Computed values

| Crystal | Symmetry | System | Functional | Remark | Result |
|---|---|---|---|---|---|
| InGeAlTe3 | P3m1 | - | DFT (PBEsol) | - | lowest optical phonon frequency at Γ (imaginary shown as negative) 57.19 cm⁻¹; ab-plane electron-phonon resistivity at 300 K 76.68 uOhm cm; ρc (phonon-limited, 300 K) 53.93 uOhm cm; electron-phonon coupling strength λ 0.510; mean free path le of conduction electrons at 300 K 6.208 nm |
| SrNa6F8 | R-3 | on the lattice of SrAg6F8 | DFT (PBEsol) | doubtful: it relaxed to a cell whose proportions differ from the given one's by over 8% | lowest optical phonon frequency at Γ (imaginary shown as negative) -82.31 cm⁻¹; average high-frequency dielectric constant 1.917; long-wavelength index of refraction (isotropic average) 1.384; optical anisotropy Δn (ne − no) 0.008 |
| tetragonal AgZnPO4 | I-4, No. 82 | - | MACE-MPA-0 (machine-learned potential) | without LO-TO splitting | top zone-centre optical mode 946 cm⁻¹ |
| cubic LiSrZrAu | F-43m, No. 216 | - | PET-MAD-S 1.6 (machine-learned potential) | - | lowest optical phonon frequency at Γ (imaginary shown as negative) 66.57 cm⁻¹ |
| IrB4 | R-3m | on the lattice of NiB4 | HISS+SOC | - | calculated band gap Eg 0.00 eV |
| hexagonal IrRh3 | P-6m2, No. 187 | - | HSE03 | - | calculated band gap Eg 0.00 eV |
| hexagonal ScHBrI | P6_3mc, No. 186 | - | r²SCAN+D3(BJ) | - | hole effective mass (harmonic mean over directions) 0.831 mₑ |
| monoclinic InGaPSb | P2_1/m, No. 11 | - | DFT (r2SCAN) | without LO-TO splitting | top zone-centre optical mode 325 cm⁻¹ |
| cubic Sn3P4 | P-43m, No. 215 | - | AK13 | doubtful | conduction-band effective mass 0.29 mₑ |
| MgZn3O4 | Pm | - | MACE-MPA-0 (machine-learned potential) | - | enthalpy of formation -1.87 eV/atom |
| rhombohedral InScO3 | R3c, No. 161 | same cell size and shape as YScO3 | HSE06+BSE | - | 589 nm refractive index with excitonic contributions included 2.271 |
| cristobalite-type AlPO4 | I-4, No. 82 | ε = +2.25% along [100], all other strain components zero | DFT (r2SCAN) | - | strain energy per atom 1.250 meV atom⁻¹; uniaxial stress (tension positive) 1.606 GPa |
| tetragonal Mn4Pd3Ni | P4/mmm, No. 123 | - | AM05 | doubtful: it includes the strain energy of another functional's geometry | enthalpy of formation -0.02 eV/atom |
| orthorhombic ScAl4P3Se3 | Pmm2, No. 25 | - | r²SCAN+D3(BJ)-ATM | - | calculated band gap Eg 0.79 eV |
| trigonal PtSeTe | P-3m1, No. 164 | - | optB88-vdW | without LO-TO splitting | top zone-centre optical mode 199 cm⁻¹ |
| monoclinic Ni2As2O7 | C2/m, No. 12 | 15 GPa | DFT (r2SCAN) | - | lowest optical phonon frequency at Γ (imaginary shown as negative) -140.5 cm⁻¹ |